- CuSn2Sb3 in Cc, compare: mixture: LDA DFT-LDA bandgap E_g 0.00 eV
- Ti2ZnN in Cmcm, compare: mixture: LDA DFT-LDA bandgap E_g 0.00 eV